Calculated properties

DFT (LDA) predicts that a Ti₄CO₅(100) slab in C2/m (d_slab = 18.3 Å) has a DOS near EF (about ±0.2 eV) of 0.337 states/eV per atom.
SOGGA gives a Ca₂Ir₂InSn₃(010) slab in Cm (d_slab = 10.8 Å) a DOS near EF (about ±0.2 eV) of 0.592 states/eV per atom.